Simulation summary

fluorite-type Al2Cu was studied in PBEsol, where its density of states within about 0.2 eV of the Fermi level equals 0.279 states/eV per atom and its mean Fermi velocity equals 11.39 10⁵ m/s.
Within r2SCAN, tetragonal RuTa (+2% biaxial (001) strain at constant perpendicular cell length) is found to have a density of states within about 0.2 eV of the Fermi level of 1.038 states/eV per atom and a mean Fermi velocity of 4.586 10⁵ m/s.
BN2Sb [P3m1, trigonal] was studied in WC, where its density of states within about 0.2 eV of the Fermi level equals 0.232 states/eV per atom and its mean Fermi velocity equals 4.479 10⁵ m/s.
antimony [Pm-3m, cubic] (at a pressure of 3 GPa) was studied in LDA (remark: doubtful), where its density of states within about 0.2 eV of the Fermi level equals 0.476 states/eV per atom.
MoSe2Te2Zr [Cm, monoclinic] was studied in PBE+D3(BJ), where its density of states within about 0.2 eV of the Fermi level equals 0.532 states/eV per atom.
Within r²SCAN+rVV10, tantalum disulfide [R-3m, rhombohedral] is found to have a density of states within about 0.2 eV of the Fermi level of 0.487 states/eV per atom and a mean Fermi velocity of 5.431 10⁵ m/s.
AlLa2O6V [P4/mmm, tetragonal] was studied in PBE, where its density of states within about 0.2 eV of the Fermi level equals 0.229 states/eV per atom, its spin polarisation near the Fermi level equals 84.27 % and its largest spin moment on one atom equals 1.630 μB.
GePt6Si2 [P-6, hexagonal] was studied in r2SCAN, where its density of states within about 0.2 eV of the Fermi level equals 0.191 states/eV per atom.
CoNiPt2 [Pmmm, orthorhombic] was studied in revPBE, where its density of states within about 0.2 eV of the Fermi level equals 1.159 states/eV per atom, its mean Fermi velocity equals 3.095 10⁵ m/s, its spin polarisation near the Fermi level equals -58.64 % and its largest spin moment on one atom equals 2.015 μB.
Within LDA (VWN), CoLaMn [Imma, orthorhombic] (+3% biaxial (001) strain at constant perpendicular cell length) is found to have a density of states within about 0.2 eV of the Fermi level of 1.026 states/eV per atom, a spin polarisation near the Fermi level of -13.44 % and a largest spin moment on one atom of 2.845 μB.
CMoNZr [P-3m1, trigonal] (+1.5% (0001) biaxial strain) was studied in PBEsol, where its density of states within about 0.2 eV of the Fermi level equals 0.601 states/eV per atom, its energy relative to the unstrained cell equals 5.728 meV/atom and its mean in-plane stress, positive in tension equals 5.339 GPa.
Within LDA, Mg2PdPt [Fm-3m, cubic] (under uniaxial strain of -0.5% in the [111] direction) is found to have a density of states within about 0.2 eV of the Fermi level of 0.356 states/eV per atom and a mean Fermi velocity of 7.959 10⁵ m/s.
AgAu4PdSn2 [R3m, rhombohedral] was studied in LDA (VWN), where its density of states within about 0.2 eV of the Fermi level equals 0.308 states/eV per atom.
CuIr [P4/mmm, tetragonal] (with the lattice vectors of NiCu) was studied in SCAN, where its density of states within about 0.2 eV of the Fermi level equals 1.045 states/eV per atom and its mean Fermi velocity equals 4.705 10⁵ m/s.
CoO6RuSc2 [C2/m, monoclinic] was studied in r2SCAN, where its density of states within about 0.2 eV of the Fermi level equals 0.351 states/eV per atom, its spin polarisation near the Fermi level equals -25.02 % and its largest spin moment on one atom equals 2.514 μB.
platinum monogermanide [F-43m, cubic] was studied in PBE, where its density of states within about 0.2 eV of the Fermi level equals 0.440 states/eV per atom, its mean Fermi velocity equals 9.110 10⁵ m/s and its energy relative to the Pnma structure equals 271.7 meV/atom.
CoPdSi [Amm2, orthorhombic] was studied in r²SCAN+rVV10, where its density of states within about 0.2 eV of the Fermi level equals 0.403 states/eV per atom, its spin polarisation near the Fermi level equals -48.48 % and its largest spin moment on one atom equals 1.389 μB.
AsBi2Ga3 [P3m1, trigonal] was studied in RPBE, where its density of states within about 0.2 eV of the Fermi level equals 0.105 states/eV per atom.
Ag2In [P63/mmc, hexagonal] was studied in PBE, where its density of states within about 0.2 eV of the Fermi level equals 0.257 states/eV per atom.
Co2IrSi4Ti [Pm, monoclinic] (at a pressure of 12 GPa) was studied in PBE, where its density of states within about 0.2 eV of the Fermi level equals 0.664 states/eV per atom.
WMo [R-3m] was studied in PBE, where its density of states within about 0.2 eV of the Fermi level equals 0.806 states/eV per atom and its energy relative to the P4/mmm structure equals 391.4 meV/atom.
Within r2SCAN, C2MoSi [P3m1, trigonal] (remark: doubtful) is found to have a density of states within about 0.2 eV of the Fermi level of 0.258 states/eV per atom.
ZnAl2GeO6 [P-6m2] (at 4.5 GPa) was studied in LAK, where its density of states within about 0.2 eV of the Fermi level equals 0.072 states/eV per atom.
Within PBEsol, Li3Au3PAs [P3m1] is found to have a density of states within about 0.2 eV of the Fermi level of 0.121 states/eV per atom.
Ga2In2SeTe3 [Pmm2, orthorhombic] (under +4.5% shear between [001] and [100]) was studied in r2SCAN, where its density of states within about 0.2 eV of the Fermi level equals 0.395 states/eV per atom, its energy relative to the unstrained cell equals 2.688 meV/atom and its shear stress equals 0.499 GPa.
Within PBE, Ca2LiMg [Fm-3m, cubic] (-0.5% (001) biaxial strain) is found to have a density of states within about 0.2 eV of the Fermi level of 1.098 states/eV per atom, a mean Fermi velocity of 4.370 10⁵ m/s, an energy relative to the unstrained cell of 0.125 meV/atom and a mean in-plane stress, positive in tension of -0.095 GPa.
Within r2SCAN, Ca4InBi [P4mm] is found to have a density of states within about 0.2 eV of the Fermi level of 0.682 states/eV per atom.
Within PBE, PdNi3 [Fm-3m] (at 12 GPa) is found to have a density of states within about 0.2 eV of the Fermi level of 1.474 states/eV per atom, a mean Fermi velocity of 2.568 10⁵ m/s, a spin polarisation near the Fermi level of -54.72 % and a largest spin moment on one atom of 0.609 μB.
Within rVV10, ReSTe [R3m] is found to have a density of states within about 0.2 eV of the Fermi level of 0.599 states/eV per atom and a mean Fermi velocity of 4.202 10⁵ m/s.
zirconium nitride [P63/mmc, hexagonal] was studied in PBEsol, where its density of states within about 0.2 eV of the Fermi level equals 0.263 states/eV per atom and its mean Fermi velocity equals 4.751 10⁵ m/s.
cubic Laves phase Pd2Sr [Fd-3m, cubic] was studied in PBEsol, where its density of states within about 0.2 eV of the Fermi level equals 0.483 states/eV per atom.
Co5Pd2 [C2/m, monoclinic] was studied in PBEsol, where its density of states within about 0.2 eV of the Fermi level equals 1.049 states/eV per atom, its spin polarisation near the Fermi level equals -70.82 % and its largest spin moment on one atom equals 1.783 μB.